{"compound": "NaHgSb", "space_group": "Pnma", "method": "r2SCAN+rVV10", "magnetization M [μ_B/atom]": 0.00}
{"compound": "BH (boron monohydride)", "space_group": "Fmmm", "method": "r2SCAN with the coupling to phonons", "r2SCAN Sommerfeld coefficient [mJ/(mol K²)]": 0.42}
{"compound": "Sr2Ag2Te", "space_group": "R-3m", "method": "r2SCAN+rVV10", "current spin polarization (I_maj − I_min)/(I_maj + I_min) [%]": 0.0, "√⟨v_F²⟩ [10⁵ m/s]": 6.63, "lowest plasma frequency ωp along any direction [eV]": 2.40, "electron mean free path–resistivity product λρ_0 [10⁻¹⁶ Ω m²]": 30.1, "ρλ figure of merit along the optimum axis [10⁻¹⁶ Ω m²]": 23.9, "resistivity–mean free path product along the least favorable axis [10⁻¹⁶ Ω m²]": 62.1}
{"compound": "TlReO4 (thallium perrhenate)", "space_group": "P2_1", "method": "r²SCAN", "density ρ [g/cm3]": 6.60, "E_hull (compound itself excluded from the hull) [meV atom⁻¹]": 17, "atomization energy per atom [eV atom⁻¹]": 5.14, "experiment": "TlReO4 (phase not stated): density = 6.89 g/cm³"}
{"compound": "half-Heusler HfIrSb", "method": "r²SCAN", "density ρ [g/cm3]": 13.13, "E_hull (compound itself excluded from the hull) [meV atom⁻¹]": -276, "atomization energy per atom [eV atom⁻¹]": 6.40}
{"compound": "Ta3N4F3", "space_group": "P6_3/m", "method": "a learned potential, which relaxed it where DFT didn't", "MLIP-relaxed volume [Å^3/atom]": 17.84, "formation energy E_f from a purely MLIP-based relaxation [eV atom⁻¹]": -1.614, "energy relative to competing phases after MLIP-only relaxation [meV atom⁻¹]": 269}
{"compound": "Fe3CoN", "space_group": "Pm-3m", "method": "r²SCAN", "maximum local magnetic moment [Bohr magnetons]": 2.54, "μ_0M_s [T]": 2.16, "abs((N_↑ − N_↓)/(N_↑ + N_↓)) at EF [%]": 83, "min(E_non-FM) − EFM [meV per magnetic atom]": 94}
{"compound": "Mg2IrH3", "space_group": "Fmm2", "method": "r²SCAN", "atomic volume [Å^3/atom]": 11.2}
{"compound": "RbTlBi2S4", "space_group": "P2/m", "method": "r²SCAN", "me* [m0]": 0.26}
{"compound": "Ba2Au2Tl", "space_group": "P4/mbm", "method": "r²SCAN", "calculated VBM–CBM gap [eV]": 0.00}
{"compound": "LiSrFe4Si4", "space_group": "P4/mmm", "method": "r²SCAN", "calculated VBM–CBM gap [eV]": 0.00}
{"compound": "BiSbF6", "space_group": "Pm", "method": "HSE06", "calculated VBM–CBM gap [eV]": 5.89}
{"compound": "Tm3ScNi8Sn4", "space_group": "P-6m2", "method": "r²SCAN", "r2SCAN full-QHA average linear CTE at 300 K [ppm/°C]": 12.5, "fraction of the positive contribution to thermal expansion canceled by modes with negative Grüneisen parameters at 300 K (r2SCAN) [%]": 0.0}
{"compound": "TaCr2H3", "space_group": "R-3m", "system": "element: H", "method": "PET-OMat, harmonic (on a structure that the potential relaxed and DFT didn't)", "minimum optical mode frequency at Γ from a machine-learning force field (MLFF, imaginary modes negative) [1/cm]": 98, "ω_max(Γ) (MLIP, no LO-TO splitting) [1/cm]": 1606, "lowest vibrational wavenumber among modes that double the unit cell (machine-learned force field, negative when imaginary) [1/cm]": 74, "frequency of the most unstable phonon mode with a machine-learned interatomic potential (negative, or 0 if all modes are stable) [1/cm]": 0, "highest phonon wavenumber calculated with a machine-learning force field [1/cm]": 1606, "⟨ωph⟩ (ML potential) [1/cm]": 736}
{"compound": "TaNb4Sb2Te2", "space_group": "Cm", "method": "PBEsol, at 300 K with vibrations", "vibrationally corrected PBEsol equilibrium volume at 300 K [Å^3/atom]": 21.14}
{"compound": "InGa3AsP3", "space_group": "Cm", "method": "HSE06", "calculated smallest direct gap [eV]": 1.55}
{"compound": "Dy5ZrS8", "space_group": "Immm", "system": "wavelength: 555, thickness: 200", "method": "PBEsol, from the optical spectrum", "intraband plasma energy ħω_p [eV]": 3.80}
{"compound": "HfS3", "space_group": "P21/m", "system": "temperature: 300", "method": "Boltzmann equation in r2SCAN+D4", "orientation-averaged phonon thermal conductivity at 300 K from r²SCAN Boltzmann transport calculations [W m⁻¹ K⁻¹]": 12.58}
{"compound": "LuCuHgSe3", "space_group": "R3m", "method": "PBE", "density ρ [g/cm3]": 7.29, "E_hull (compound itself excluded from the hull) [meV atom⁻¹]": 81, "atomization energy per atom [eV atom⁻¹]": 3.39, "total DOS at the Fermi energy [per eV per atom]": 0.05}
{"compound": "TmAg2AsS4", "space_group": "P1", "method": "r2SCAN+rVV10", "formation energy from the elements [eV atom⁻¹]": -0.85}
{"compound": "monoclinic CuF2", "space_group": "P21/c", "method": "PBEsol+U", "remark": "without LO-TO splitting", "highest Γ-point phonon frequency [1/cm]": 546}
{"compound": "NaYP2O7 (sodium yttrium pyrophosphate)", "space_group": "P2_1", "method": "r²SCAN", "atomic volume [Å^3/atom]": 14.6}
{"compound": "V3P", "space_group": "I-4", "method": "r²SCAN", "magnetization M [μ_B/atom]": 0.00}
{"compound": "Y3Cu3Sb4", "space_group": "I-43d", "method": "self-consistent phonons (a learned potential corrected by r2SCAN, on DFT's structure as the potential relaxed it when warm)", "SCPH anharmonicity parameter σ at T = 600 K with an interatomic potential corrected to the r2SCAN level": 0.28}